Computed values

Compound, Symmetry, Case, Functional, Remark, Ballistic conductance (Fermi level shifted by -0.2 eV) [G₀], Ballistic conductance (Fermi level shifted by -0.1 eV) [G₀], Ballistic conductance (Fermi level shifted by +0.1 eV) [G₀], Ballistic conductance (Fermi level shifted by +0.2 eV) [G₀]
dipalladium silicide, P-62m, "freestanding [0001]-oriented nanowire, 0.79 nm in diameter,, 12 atoms per repeat, as Pd8Si4, 300 K, current along the wire", PBEsol on rescaled r2SCAN geometries, not checked against measurements; very sensitive to the Fermi level, 1.73, 3.14, 1.36, 1.02